Computed values

At the PBE level, zirconium osmium phosphide (ZrOsP) (space group Pnma) shows a bulk elastic modulus of 228 GPa. At the diffusion Monte Carlo on cohesion (with LDA's fixed nodes) level, SrAlSiH (space group P3m1) shows a diffusion Monte Carlo cohesive energy of 3.51 eV/atom. At the HSE06 level, calcium hafnate (space group R-3) shows a calculated electronic band gap of 6.7 eV. At the r²SCAN level, GaSeBr (space group Pnma) shows a high-frequency dielectric constant ε_∞ (r2SCAN) of 4.92. At the PBE level, SrRu2GaGe (space group Fdd2) shows a crystal density of 6.84 g/cc, a decomposition energy (negative if stable) of 70 meV per atom, a cohesive energy of 4.62 eV/atom and a density of states at the Fermi level of 0.79 per eV per atom. At the r²SCAN level, the Ti-Ru-Sn compound Ti7Ru9Sn4 (space group I-4) shows a cell volume per atom of 15 Å³/atom. At the r²SCAN level, Sr2SiS4 (space group P21) shows a cell volume per atom of 25 Å³/atom. At the r2SCAN+U level, sodium molybdenum oxide (Na3MoO4) (space group Pmn21) shows an E_f of -2.0 eV/atom. According to r2SCAN+U, SrCoF5 (space group C2/c) has a cell volume per atom of 16 Å³/atom. According to r²SCAN, potassium iron cobalt arsenide (KFe2Co2As4) (space group P2/m) (remark: the magnetic order is undecided) has a magnetic moment per atom of 0.0 μB per atom. At the PBEsol, harmonic level, aluminum vanadate (space group I-4) shows a lowest Γ-point optical phonon frequency (PBEsol, negative if imaginary) of 26 cm^-1, a PBEsol wavenumber of the highest mode at q = 0 with no LO-TO correction of 1033 cm^-1, a minimum phonon wavenumber over wave vectors that double the unit cell (DFT-PBEsol, negative when imaginary) of 12 cm^-1, a largest imaginary phonon frequency from PBEsol (shown as negative, 0 if none) of 0 cm^-1, an upper edge of the PBEsol phonon spectrum of 1066 cm^-1 and an average phonon frequency (PBEsol) of 436 cm^-1. At the HSE06 level, TmFeO3 (space group Pnma) (remark: 4f moments left out) shows a magnetic moment per atom of 0.0 μB per atom. According to r²SCAN, thorium copper germanide (ThCu2Ge2) (space group I4/mmm) has an E_f of -0.5 eV/atom. At the r²SCAN level, cesium telluride (space group Pnma) shows a crystal density of 4.09 g/cc and a decomposition energy (negative if stable) of -166 meV per atom. Measurements on it find a density of 4.3 g/cm³ (pycnometric). According to r²SCAN, the Fe-Ga compound FeGa (space group P4/mmm) has a largest site-resolved magnetic moment of 2.60 μ_B, a net magnetization of 0.00 T, a magnitude of the spin polarisation P at the Fermi energy of 0.0 % and an energy change from FM to the most stable non-FM ordering of -158.4 meV per magnetic atom. At the PBE level, CuB6S3 (space group R-3) shows an E_f of 0.0 eV/atom.